Simulation summary

## orthorhombic CoTeY4 (Pnma)
r2SCAN+rVV10 results
largest atomic magnetic moment: 1.26 Bohr magnetons
μ0M: 0.00 T
abs(P(EF)): 0.00 %
lowest energy among non-FM spin configurations, referenced to FM: -44 meV per magnetic atom

## pyrite-type stannic oxide(311) slab
r2SCAN meta-GGA results
surface energy σ: 1.6 J/m²

## Hf2S (P63/mmc), (10-10) surface
r2SCAN+rVV10 results
surface energy σ: 2.1 J/m²

## ZnAl2Te4 (I-4)
HSE06 with spin-orbit coupling where it matters, at 300 K results
HSE06 density-of-states hole mass mdh: 0.65 m_e

## orthorhombic PtUZn (Pnma), nonmagnetic calculation
r2SCAN meta-GGA results
density: 15.28 g/cm3
cohesion energy: 4.67 eV atom⁻¹
density of states at the Fermi level: 2.051 per eV per atom

## tetragonal Ac3N5V(114) slab (I4/mcm)
r2SCAN meta-GGA results
workfunction: 2.8 eV

## Mg15Hf48FeN16 (Fmm2)
GGA-PBEsol results
remark: the magnetic order is undecided
largest atomic magnetic moment: 1.50 Bohr magnetons
μ0M: 0.00 T
abs(P(EF)): 0.00 %
lowest energy among non-FM spin configurations, referenced to FM: -2 meV per magnetic atom

## orthorhombic AuNZr3 (Cmcm), neutral point defect Vac(N), nitrogen chemical potential at its upper limit
r2SCAN meta-GGA results
ΔEf: 4.7 eV

## tetragonal GeIn2S(102) slab (I-42d)
r2SCAN meta-GGA results
r2SCAN molecular adsorption energy of CH4: -0.12 eV

## tetragonal Mo5Ta7 (P4/mmm), slab: large
r2SCAN meta-GGA results
r²SCAN ΔE_ads(H): -0.994 eV

## orthorhombic AsCuGeTe (Pca2_1)
r2SCAN+rVV10 results
density: 5.87 g/cm3
E_hull (compound itself excluded from the hull): 26 meV per atom
cohesion energy: 3.50 eV atom⁻¹

## monoclinic Ge3N2Th4(31-1) slab (C2/m)
r2SCAN meta-GGA results
workfunction: 3.4 eV

## rhombohedral CuGePSe (R3m)
r2SCAN meta-GGA results
formation energy: -0.2 eV atom⁻¹

## tetragonal Ni2RhTi (P4/mmm)
r2SCAN meta-GGA results
bulk modulus: 220 GPa

## zinc blende indium(III) phosphide (F-43m), point defect H(i)
r2SCAN, against HSE06's band edges results
donor ionization energy: 0.19 eV
deepest defect energy level (above the VBM or below the CBM, whichever is closer): 0.19 eV
acceptor level position above Ev: 1.16 eV
formation energy of interstitial H⁺ with the Fermi level at the valence band maximum: 1.07 eV

## Nowotny phase NNb5Si3(11-22) slab
RPBE results
energy of oxygen adsorption with the revised Perdew–Burke–Ernzerhof (RPBE) functional: -1.59 eV

## monoclinic CGa3N3Si (Pm), point defect Sb(Si)
the study of a defect (r2SCAN, against HSE06's band edges, with one trapped carrier's self-interaction removed) results
energy of formation of the defect with the Fermi energy at the gap centre, in the growth limit that favours it: 3.34 eV

## triclinic Be8IrS16Zn7 (P1)
r2SCAN meta-GGA results
formation energy: -0.9 eV atom⁻¹

## tetragonal Rh2Ti3 (P4/mmm)
r2SCAN meta-GGA results
net magnetic moment μ: 0.0 μ_B/atom

## tetragonal Nb3Si (I-4), point defect He(i)
r2SCAN meta-GGA results
binding energy Eb of one inserted He atom: -3.11 eV
effective volume of one added helium atom: 5.3 Å³
ΔM_tot of the cell on adding one He atom: 0.00 Bohr magnetons

## hexagonal B5Ca3La3O15 (P6_3mc)
r2SCAN meta-GGA results
net magnetic moment μ: 0.0 μ_B/atom

## cubic CoGaMnV (F-43m)
r2SCAN meta-GGA results
volume: 12 Å³/atom

## MgSeO4 (Cmcm), (112) surface
r2SCAN+U+rVV10 results
surface energy σ: 0.7 J/m²

## orthorhombic AlMn5(131) slab (Cmmm)
r2SCAN meta-GGA results
surface energy σ: 1.6 J/m²

## tetragonal Fe3GeMn2 (I4_1/amd)
r2SCAN meta-GGA results
computed band gap: 0.0 eV

## V8Cr (I4/mmm)
r2SCAN meta-GGA results
largest atomic magnetic moment: 0.82 Bohr magnetons
μ0M: 0.00 T
abs(P(EF)): 0.00 %
lowest energy among non-FM spin configurations, referenced to FM: -9 meV per magnetic atom

## tetragonal As2CaCo2 (I4/mmm)
revTPSS results
volume: 16 Å³/atom

## orthorhombic TeTlY2 (Cmcm)
r2SCAN+rVV10 results
modulus of rigidity (G): 36 GPa
E-modulus: 91 GPa

## monoclinic NbPb7Sn8Te16 (Cm)
r2SCANh results
net magnetic moment μ: 0.1 μ_B/atom

## tetragonal Ga2MoO6 (P4_2/mnm), point defect Co(i)
the study of a defect in HSE06 (with r2SCAN's lattice and size correction) results
distance of the deepest charge transition level from the closer band edge, calculated with HSE06: 0.87 eV

## monoclinic Ag2GeHgSeTe3 (Cm)
r2SCAN+rVV10 results
density: 6.60 g/cm3
E_hull (compound itself excluded from the hull): 27 meV per atom
cohesion energy: 2.79 eV atom⁻¹

## Zr2N (P42/mnm), (221) surface
GGA-PBEsol results
surface energy σ: 2.3 J/m²